1. Si: silicon with 1 Pt and 1 H added, structure d1bf65: PBEsol net change in energy since the start -0.44 eV